{"compound": "a single Sn adatom at a close-packed step of V(110)", "method": "DFT-PBEsol", "remark": "the same calculation in r2SCAN+rVV10 missed its lab check on barriers", "upper-terrace diffusion barrier (hopping) [eV]": 0.080, "diffusion barrier for hopping along the lower step edge [eV]": 0.260, "step-down diffusion barrier via the hopping mechanism, relative to the upper-edge site [eV]": 1.004, "Schwoebel barrier for hopping over the step edge (descent saddle less terrace saddle) [eV]": 0.884, "energy barrier for an adatom at the upper step edge to descend by exchange with a step-edge atom [eV]": 0.241, "Ehrlich-Schwoebel (ES) barrier, exchange mechanism, as descent saddle minus terrace saddle [eV]": 0.121}
{"compound": "a single Co adatom at a close-packed step of Ir(100)", "method": "DFT-PBEsol", "remark": "the same calculation in r2SCAN+rVV10 missed its lab check on barriers", "upper-terrace diffusion barrier (hopping) [eV]": 0.971, "diffusion barrier for hopping along the lower step edge [eV]": 0.917, "step-down diffusion barrier via the hopping mechanism, relative to the upper-edge site [eV]": 1.264, "Schwoebel barrier for hopping over the step edge (descent saddle less terrace saddle) [eV]": 0.337, "energy barrier for an adatom at the upper step edge to descend by exchange with a step-edge atom [eV]": 1.586, "Ehrlich-Schwoebel (ES) barrier, exchange mechanism, as descent saddle minus terrace saddle [eV]": 0.659}
{"compound": "single Zn adatom at a densely packed step edge of Cu(100)", "method": "DFT-PBEsol", "remark": "the same calculation in r2SCAN+rVV10 missed its lab check on barriers", "upper-terrace diffusion barrier (hopping) [eV]": 0.413, "diffusion barrier for hopping along the lower step edge [eV]": 0.303, "step-down diffusion barrier via the hopping mechanism, relative to the upper-edge site [eV]": 0.500, "Schwoebel barrier for hopping over the step edge (descent saddle less terrace saddle) [eV]": 0.173, "energy barrier for an adatom at the upper step edge to descend by exchange with a step-edge atom [eV]": 0.622, "Ehrlich-Schwoebel (ES) barrier, exchange mechanism, as descent saddle minus terrace saddle [eV]": 0.294}
{"compound": "one Rh adatom at the A step of Au(111), the step with a square microfacet", "method": "DFT-PBEsol", "remark": "the same calculation in r2SCAN+rVV10 missed its lab check on barriers; the adatom is metastable, as it's lower once it enters or rearranges the surface", "upper-terrace diffusion barrier (hopping) [eV]": 0.162, "diffusion barrier for hopping along the lower step edge [eV]": 0.831, "step-down diffusion barrier via the hopping mechanism, relative to the upper-edge site [eV]": 0.790, "Schwoebel barrier for hopping over the step edge (descent saddle less terrace saddle) [eV]": 0.501, "energy barrier for an adatom at the upper step edge to descend by exchange with a step-edge atom [eV]": 0.036, "Ehrlich-Schwoebel (ES) barrier, exchange mechanism, as descent saddle minus terrace saddle [eV]": -0.253}
{"compound": "a single Zr adatom at an A step (with a square microfacet) of Pd(111)", "method": "r2SCAN+rVV10", "remark": "this method missed its lab check on barriers; the adatom is metastable, as it's lower once it enters or rearranges the surface; the program warned about an electronic state; the slab's magnetism may be an artefact", "upper-terrace diffusion barrier (hopping) [eV]": 0.068, "step-down diffusion barrier via the hopping mechanism, relative to the upper-edge site [eV]": 1.396, "energy barrier for an adatom at the upper step edge to descend by exchange with a step-edge atom [eV]": 0.262}
{"compound": "one Au adatom at the A step of Rh(111), the step with a square microfacet", "method": "DFT-PBEsol", "remark": "the same calculation in r2SCAN+rVV10 missed its lab check on barriers", "upper-terrace diffusion barrier (hopping) [eV]": 0.136, "diffusion barrier for hopping along the lower step edge [eV]": 0.443, "step-down diffusion barrier via the hopping mechanism, relative to the upper-edge site [eV]": 0.299, "Schwoebel barrier for hopping over the step edge (descent saddle less terrace saddle) [eV]": 0.145, "energy barrier for an adatom at the upper step edge to descend by exchange with a step-edge atom [eV]": 0.868, "Ehrlich-Schwoebel (ES) barrier, exchange mechanism, as descent saddle minus terrace saddle [eV]": 0.713}
{"compound": "a single Zr adatom at an A step (with a square microfacet) of Re(0001)", "method": "RPBE", "remark": "the same calculation in r2SCAN+rVV10 missed its lab check on barriers", "upper-terrace diffusion barrier (hopping) [eV]": 0.124, "diffusion barrier for hopping along the lower step edge [eV]": 0.170, "step-down diffusion barrier via the hopping mechanism, relative to the upper-edge site [eV]": 0.696, "Schwoebel barrier for hopping over the step edge (descent saddle less terrace saddle) [eV]": 0.758, "energy barrier for an adatom at the upper step edge to descend by exchange with a step-edge atom [eV]": 0.790, "Ehrlich-Schwoebel (ES) barrier, exchange mechanism, as descent saddle minus terrace saddle [eV]": 0.851}
{"compound": "isolated Ru(ads) at step B (triangular microfacet) of Mg(0001)", "method": "r2SCAN+rVV10", "remark": "this method missed its lab check on barriers; the search for paths was incomplete; the adatom is metastable, as it's lower once it enters or rearranges the surface; it may sink or react before it hops; a saddle lies slightly off the traced path; functionals disagree on its spin", "upper-terrace diffusion barrier (hopping) [eV]": 0.111, "diffusion barrier for hopping along the lower step edge [eV]": 0.174, "Schwoebel barrier for hopping over the step edge (descent saddle less terrace saddle) [eV]": 0.710, "energy barrier for an adatom at the upper step edge to descend by exchange with a step-edge atom [eV]": 0.033, "Ehrlich-Schwoebel (ES) barrier, exchange mechanism, as descent saddle minus terrace saddle [eV]": -0.078}
{"compound": "one Zn adatom at the A step of Ru(0001), the step with a square microfacet", "method": "r2SCAN+rVV10", "remark": "this method missed its lab check on barriers; the slab's magnetism may be an artefact", "upper-terrace diffusion barrier (hopping) [eV]": 0.096, "diffusion barrier for hopping along the lower step edge [eV]": 0.487, "Schwoebel barrier for hopping over the step edge (descent saddle less terrace saddle) [eV]": 0.264}
{"compound": "single Hf adatom at a densely packed step edge of Mo(110)", "method": "RPBE", "remark": "the same calculation in r2SCAN+rVV10 missed its lab check on barriers", "upper-terrace diffusion barrier (hopping) [eV]": 0.322, "diffusion barrier for hopping along the lower step edge [eV]": 0.496, "step-down diffusion barrier via the hopping mechanism, relative to the upper-edge site [eV]": 1.369, "Schwoebel barrier for hopping over the step edge (descent saddle less terrace saddle) [eV]": 1.373, "energy barrier for an adatom at the upper step edge to descend by exchange with a step-edge atom [eV]": 0.909, "Ehrlich-Schwoebel (ES) barrier, exchange mechanism, as descent saddle minus terrace saddle [eV]": 0.913}
{"compound": "one Ni adatom at the A step of Pt(111), the step with a square microfacet", "method": "r2SCAN+rVV10", "remark": "this method missed its lab check on barriers; the slab's magnetism may be an artefact", "upper-terrace diffusion barrier (hopping) [eV]": 0.256, "diffusion barrier for hopping along the lower step edge [eV]": 0.675, "step-down diffusion barrier via the hopping mechanism, relative to the upper-edge site [eV]": 0.505, "Schwoebel barrier for hopping over the step edge (descent saddle less terrace saddle) [eV]": 0.247, "energy barrier for an adatom at the upper step edge to descend by exchange with a step-edge atom [eV]": 0.471, "Ehrlich-Schwoebel (ES) barrier, exchange mechanism, as descent saddle minus terrace saddle [eV]": 0.212}
{"compound": "a single Al adatom at a B step (with a triangular microfacet), with Ta in every second site of its edge, of Al(111)", "method": "RPBE", "remark": "the same calculation in r2SCAN+rVV10 missed its lab check on barriers; the added element's arrangement is assumed", "upper-terrace diffusion barrier (hopping) [eV]": 0.009, "diffusion barrier for hopping along the lower step edge [eV]": 0.469, "step-down diffusion barrier via the hopping mechanism, relative to the upper-edge site [eV]": 0.185, "Schwoebel barrier for hopping over the step edge (descent saddle less terrace saddle) [eV]": -0.094, "energy barrier for an adatom at the upper step edge to descend by exchange with a step-edge atom [eV]": 0.124, "Ehrlich-Schwoebel (ES) barrier, exchange mechanism, as descent saddle minus terrace saddle [eV]": -0.155}
{"compound": "a single Rh adatom at an A step (with a square microfacet) of Ni(111)", "method": "r2SCAN+rVV10", "remark": "this method missed its lab check on barriers", "upper-terrace diffusion barrier (hopping) [eV]": 0.015, "diffusion barrier for hopping along the lower step edge [eV]": 0.581, "step-down diffusion barrier via the hopping mechanism, relative to the upper-edge site [eV]": 0.718, "Schwoebel barrier for hopping over the step edge (descent saddle less terrace saddle) [eV]": 0.625, "energy barrier for an adatom at the upper step edge to descend by exchange with a step-edge atom [eV]": 0.130, "Ehrlich-Schwoebel (ES) barrier, exchange mechanism, as descent saddle minus terrace saddle [eV]": 0.037}
{"compound": "one Hf adatom at the A step of Os(0001), the step with a square microfacet", "method": "DFT-PBEsol", "remark": "the same calculation in r2SCAN+rVV10 missed its lab check on barriers", "upper-terrace diffusion barrier (hopping) [eV]": 0.402, "diffusion barrier for hopping along the lower step edge [eV]": 0.812, "step-down diffusion barrier via the hopping mechanism, relative to the upper-edge site [eV]": 0.822, "Schwoebel barrier for hopping over the step edge (descent saddle less terrace saddle) [eV]": 0.718, "energy barrier for an adatom at the upper step edge to descend by exchange with a step-edge atom [eV]": 1.028, "Ehrlich-Schwoebel (ES) barrier, exchange mechanism, as descent saddle minus terrace saddle [eV]": 0.925}
{"compound": "a single Mg adatom at a close-packed step of W(110)", "method": "RPBE", "remark": "the same calculation in r2SCAN+rVV10 missed its lab check on barriers", "upper-terrace diffusion barrier (hopping) [eV]": 0.226, "diffusion barrier for hopping along the lower step edge [eV]": 0.255, "step-down diffusion barrier via the hopping mechanism, relative to the upper-edge site [eV]": 0.508, "Schwoebel barrier for hopping over the step edge (descent saddle less terrace saddle) [eV]": 0.348}
{"compound": "single Pd adatom at a densely packed step edge of Nb(110)", "method": "r2SCAN+rVV10", "remark": "this method missed its lab check on barriers; the program warned about an electronic state; the slab's magnetism may be an artefact", "upper-terrace diffusion barrier (hopping) [eV]": 0.451, "diffusion barrier for hopping along the lower step edge [eV]": 0.447, "step-down diffusion barrier via the hopping mechanism, relative to the upper-edge site [eV]": 1.026, "Schwoebel barrier for hopping over the step edge (descent saddle less terrace saddle) [eV]": 0.751, "energy barrier for an adatom at the upper step edge to descend by exchange with a step-edge atom [eV]": 0.764, "Ehrlich-Schwoebel (ES) barrier, exchange mechanism, as descent saddle minus terrace saddle [eV]": 0.488}